RPBE run on lattice diffusion of O in fcc Cu (remark: the same calculation in r2SCAN missed its lab check) finished: energy difference between substitutional O and the most stable state of O there = 0.21 eV, energy of the O interstitial relative to the lowest-energy O configuration there = 0.00 eV
RPBE//rev-vdW-DF2 run on dissociation of cyclo[C(CH₂CH₃)CH₂CH₂CH₂CH₂]* into cyclo[C(CH₂CH₃)CH₂CH₂CH₂CH]* and H* on the Si-terminated IrSi(011) surface (axes b < a < c) finished: forward barrier Ea,fwd, referenced to the adsorbed reactant = 1.01 eV